DFT results

When L12 VPd3 (+1% (001) biaxial strain, out-of-plane dimension fixed) is calculated with MEAM (force field), the E_strained − E_unstrained is 4.067 meV atom⁻¹ and the mean biaxial stress (tension positive) is 4.373 GPa.